DFT results

r2SCAN + harmonic transition-state theory gives an O vacancy near the interface of amorphous HfO2 on amorphous InGaZnO4 (0.5 Å into the amorphous InGaZnO4 from interface 2, total charge +1, reaction: H in the O vacancy → the vacancy + H on a nearby anion) (remark: one path at one site in one model; only H's modes are counted; no tunnelling; not checked against measurements) a hydrogen-to-deuterium isotope effect on the forward reaction rate at 125 °C of 1.6 and a hydrogen-to-deuterium isotope effect on the forward reaction rate at 400 °C of 1.5.
r2SCAN gives a substitutional arsenic dopant complexed with oxygen at an interstitial site in α-Ge (in its lowest form at each charge) an Ω_rel for q = +1 with EF at the valence-band maximum of 16.0 Å3, a relaxation volume in charge state +1 with the Fermi level at the conduction band minimum of 23.5 Å3, a minimum dE_f/dε over defect orientations for biaxial tensile strain in the (001) plane, q = +1, EF at the VBM of -99 meV/%, a biaxial strain coefficient of the defect formation energy ((001) plane, tensile positive), highest value over all orientations, charge state +1, Fermi energy at the valence-band edge of -91 meV/%, a strain sensitivity of the defect formation energy under [110] uniaxial tensile stress, signed minimum over orientations (q = +1, Fermi level at VBM) of -85 meV/% and a maximum strain derivative of the defect formation energy over orientations, uniaxial tension along [110], charge state +1, Fermi level at the VBM of -6 meV/%.
LDA on r2SCAN+rVV10 geometries predicts that a free-standing (101) film of 6 cation layers cut from rutile (P42/mnm) GeO2 (2×1 cell, with 1 H2O taken up on each face per 46 Å² cell) (remark: the same calculation in r2SCAN+rVV10 missed its lab check) has a surface energy σ (mean of both faces, relative to the crystal and free H2O at 0 K) of 1.25 J/m2 and a mean H2O uptake energy per molecule, relative to the adsorbate-free film (negative if downhill) of -2.004 eV.
HSE06 ΔSCF on r2SCAN+rVV10 geometries predicts that a surface Hf atom (bonded to 6 O, and to F of the adsorbate; 1.9 Å below the adsorbate-free surface's top heavy atom) beside intact adsorbed HF on HfO2(-111) (monoclinic, hydroxylated, 2.3 terminal OH nm⁻² + 2.3 bridging OH nm⁻²) (coverage 0.76 per nm²) (remark: its lab check passed, but had no case like this; at best metastable, as a reacted form is lower; less sure for a transition metal in a compound) has a Hf 4f7/2 core-level shift with respect to the substrate line of 0.32 eV.
HSE06-D3(BJ)//r2SCAN+rVV10 predicts that the reaction N-H* + HfCp(NMe2)3 → N-Hf(NMe2)3* + CpH (HfCp(NMe2)3 = (cyclopentadienyl)tris(dimethylamido)hafnium) on AlN(0001) with 75% of the surface Al atoms bearing NH2 and 25% bearing NH3 (1.00 nm² cell) (remark: not checked against measurements; other bonds change too; the gaseous product is hardly bound there; the polar slab has an unscreened field) has an energy of the adsorbed products relative to the separated reactants of 0.56 eV.
transition-state theory on PBE0-D3(BJ) predicts that the gas-phase reaction CoCp(cod) + H2 → CoH(cod) + CpH (cod: 1,5-cyclooctadiene) (remark: not checked against measurements; the products need a change of spin; oxidative addition wasn't searched) has a log10 of the reaction frequency per molecule (s⁻¹) in 100 Pa of co-reactant at 200 °C of -18.1, a log10 of the reaction frequency per molecule (s⁻¹) in 100 Pa of co-reactant at 300 °C of -14.2 and a log10 of the reaction frequency per molecule (s⁻¹) in 100 Pa of co-reactant at 400 °C of -11.4.
r2SCAN on r2SCAN+rVV10 geometries gives the reaction Si-N + NH3 → Si-NH2 + H-N of one molecule with one Si-N bond in hydrogenated amorphous silicon carbonitride (a-SiCN:H, 39 at.% H, Si36N22C28H54 cell) (at one 1.72 Å bond picked as typical, with the attacked Si bonded to 2 N and 2 C, and the leaving N to 3 Si at angles of 113° and 121° to the bond) (remark: barely checked against measurements; the glass is a bond-switching model; probably about 0.2 eV too low, to judge by coupled cluster on molecules; the attacked bond doesn't fully break; a higher saddle may lie on the way) an ETS (vs. free gas + empty glass) of 2.40 eV and an activation energy relative to the molecule's lowest-energy state next to the bond of 2.63 eV.
r2SCAN gives an In atom (neighbours O at 2.13, 2.13, 2.17, 2.19, 2.24 and 2.25 Å; nearest metal Ga at 3.10 Å; 5.23 Å from the defect) at an O vacancy (charge +1; the missing O was bonded to 1 In, 1 Ga and 1 Zn; nearest metals In at 2.3 Å, Zn at 2.3 Å, Ga at 2.6 Å, Zn at 3.2 Å and Zn at 3.4 Å) in low-density a-InGaZnO4 (ρ = 5.53 g/cm³) (remark: not checked against measurements; a learned potential made the glass; it may ionize in a larger cell; this method's Ga and In couplings were 30 to 70% too small in two measured radicals; the isotropic part lacks core polarization) a ¹¹⁵In isotropic hyperfine coupling constant of 98.6 MHz, a principal value of A(¹¹⁵In) with the smallest magnitude of 97.9 MHz, a principal value of A(¹¹⁵In) with the second-largest magnitude of 98.4 MHz and a principal value of A(¹¹⁵In) with the largest magnitude of 99.6 MHz.